Computed values

Crystal	System	Theory	Remark	Result
clean m-HfO2(001)	surface Hf atom (bonded to 4 O, and to N of the adsorbate; 0.6 Å below the adsorbate-free surface's top heavy atom) beside intact adsorbed SiMe3(NMe2), at a coverage of 0.95/nm²	r2SCAN on r2SCAN+rVV10 geometries	the surface is metastable, as it has a lower form; a bond of the surface opens	ground-state QTAIM charge of Hf 2.58 e; Bader atomic charge q(Hf) in the core-hole final state, hole charge counted 2.68 e
α-cristobalite SiO2(101) with a single-silanol surface concentration of 4.9 × 10¹⁴ cm⁻²	reaction O-Si(OEt)3* + H2O2 → O-Si(OEt)2(OOH)* + EtOH (co-reactant's ligand exchange; following O-H* + Si(OEt)4 → O-Si(OEt)3* + EtOH; the grafted Si is bonded to one O of the surface), in-plane supercell area of 1.63 nm²	transition-state theory on r2SCAN+rVV10	this method missed its lab check on barriers; a lower path may exist	log10 of the barrier-crossing rate in s⁻¹ per vacant site from the gas phase at 100 °C and 1 Torr -5.2; log10 of the barrier-crossing rate in s⁻¹ per vacant site from the gas phase at 200 °C and 1 Torr -3.9; log10 of the barrier-crossing rate in s⁻¹ per vacant site from the gas phase at 300 °C and 1 Torr -3.0; log10 of the barrier-crossing rate in s⁻¹ per vacant site from the gas phase at 400 °C and 1 Torr -2.4; decadic logarithm of the unimolecular rate constant (s⁻¹) for reaction of the adsorbed complex at 100 °C -3.0; decadic logarithm of the unimolecular rate constant (s⁻¹) for reaction of the adsorbed complex at 200 °C 0.2